With r2SCAN molecular dynamics, we obtain for the recoil ejection of O from the surface of clean monoclinic ZrO2(-111) surface (PKA: O with 3 O–Zr bonds to the surface, depth from topmost atom: 0.45 Å, E_PKA = 10.53 eV, direction: outward normal, cell: 1.33 nm², temperature: 0 K, one trajectory) a sphere-integrated magnetic moment on the O after 4.86 fs of 0.00 μ_B, a sphere-integrated magnetic moment on the O after 10.25 fs of 0.00 μ_B, a sphere-integrated magnetic moment on the O after 15.64 fs of 0.00 μ_B, a sphere-integrated magnetic moment on the O after 23.83 fs of 0.98 μ_B, a sphere-integrated magnetic moment on the O after 33.71 fs of 1.08 μ_B and a sphere-integrated magnetic moment on the O after 43.21 fs of 1.17 μ_B.

With HSE06 on r2SCAN geometries, we obtain for an O atom (bonded to 3 In and 1 Zn; 2.82 Å from the defect) at interstitial H (charge -1; as a hydroxyl; nearest metals Zn at 2.3 Å, Ga at 2.4 Å, In at 2.6 Å, In at 2.6 Å and In at 2.9 Å) in In-Ga-Zn oxide (amorphous, 10:1:1 metal atomic ratio) (remark: such values missed their lab check; a learned potential made the glass; it may ionize in a larger cell; metals trap two of the electrons, and in HSE06 such forms are almost never as stable as charge +1; includes a lasting rearrangement of the glass) a ¹⁷O quadrupolar coupling constant C_Q of 2.78 MHz.